DFT results

WC predicts that Cu2ZnSiS2Se2 (space group Fmm2) has a calculated smallest direct gap of 0.688 eV.
HSE06+D3(BJ) gives AlSeF (space group C2/m) a calculated smallest direct gap of 4.477 eV.